Ti2RuZn (P4/mmm), Ni substituting for Zn, 1 in 8 by OFR2 → near-Fermi-level density of states (DOS, window half-width ≈ 0.4 eV) 0.624 states/eV per atom
intermetallic Sc4Pt2PdAg (R-3m, No. 166), substitutional Zr on the Sc site (Zr_Sc) (8-fold site), 1 in 16 by r2SCAN+SOC → near-Fermi-level density of states (DOS, window half-width ≈ 0.4 eV) 0.644 states/eV per atom